hexagonal indium monosulfide (InS) (space group P63/mmc) by r2SCAN+rVV10 => unsigned quadrupole coupling constant (QCC) of S 7.46 MHz, highest-frequency S NQR line 3.73 MHz
tetragonal Ca2MgRh4Ga3 (space group P-4m2) by DFT (r2SCAN) => unsigned quadrupole coupling constant (QCC) of Mg 1.76 MHz, highest-frequency Mg NQR line 0.528 MHz
orthorhombic Ba3Mg2In (space group Cmmm) by DFT (r2SCAN) => unsigned quadrupole coupling constant (QCC) of In 82.1 MHz, highest-frequency In NQR line 13.5 MHz
BaCuF5 (space group C2/m) by DFT (r2SCAN) => unsigned quadrupole coupling constant (QCC) of Cu 53.1 MHz, highest-frequency Cu NQR line 27.0 MHz
tetragonal Sr2Pd4InSi3 (space group P-4m2) by DFT (r2SCAN) => unsigned quadrupole coupling constant (QCC) of In 106 MHz, highest-frequency In NQR line 17.6 MHz
tetragonal Sc2NiRh (space group P4/mmm) by DFT (r2SCAN) => unsigned quadrupole coupling constant (QCC) of Ni 1.58 MHz, highest-frequency Ni NQR line 0.792 MHz, electric field gradient Vzz at Rh 2.20 ×10²¹ V/m², electric field gradient asymmetry η at the rhodium nucleus 0.00
orthorhombic Ni2RuIr2 (space group Immm) by DFT (r2SCAN) => unsigned quadrupole coupling constant (QCC) of Ru 27.7 MHz, highest-frequency Ru NQR line 8.32 MHz
tetragonal InGaSn (space group I4mm) by DFT (r2SCAN) => unsigned quadrupole coupling constant (QCC) of Ga 8.14 MHz, highest-frequency Ga NQR line 4.07 MHz, electric field gradient Vzz at Sn -3.76 ×10²¹ V/m², electric field gradient asymmetry η at the tin nucleus 0.00
monoclinic KNaYCl5 (space group C2/c) by r2SCAN+rVV10 => unsigned quadrupole coupling constant (QCC) of Na 1.70 MHz, highest-frequency Na NQR line 0.863 MHz, electric field gradient Vzz at Y 4.82 ×10²¹ V/m², electric field gradient asymmetry η at the yttrium nucleus 0.71
tetragonal Ba2Pd4GeSb3 (space group P-4m2) by DFT (r2SCAN) => unsigned quadrupole coupling constant (QCC) of Ge 54.5 MHz, highest-frequency Ge NQR line 9.09 MHz
monoclinic CaBeOsO5 (space group C2/c) by DFT (r2SCAN) => unsigned quadrupole coupling constant (QCC) of Be 0.222 MHz, highest-frequency Be NQR line 0.121 MHz
rhombohedral NaErO2 (space group R-3m) by DFT (r2SCAN) => unsigned quadrupole coupling constant (QCC) of O 0.216 MHz, highest-frequency O NQR line 0.065 MHz
tetragonal CeMnGe (space group P4/nmm) by DFT (r2SCAN) => unsigned quadrupole coupling constant (QCC) of Ge 13.1 MHz, highest-frequency Ge NQR line 2.18 MHz
CsRbNa2I4 (space group P2/m) by r2SCAN+rVV10 => unsigned quadrupole coupling constant (QCC) of Rb 8.50 MHz, highest-frequency Rb NQR line 4.28 MHz
MgVRu2 (space group P4/mmm) by DFT (r2SCAN) => unsigned quadrupole coupling constant (QCC) of V 1.43 MHz, highest-frequency V NQR line 0.307 MHz, electric field gradient Vzz at Ru -1.80 ×10²¹ V/m², electric field gradient asymmetry η at the ruthenium nucleus 0.00, unsigned quadrupole coupling constant (QCC) of Ru 20.0 MHz, highest-frequency Ru NQR line 6.01 MHz
shandite Co3Sn2S2 by DFT (r2SCAN) => unsigned quadrupole coupling constant (QCC) of S 5.90 MHz, highest-frequency S NQR line 2.95 MHz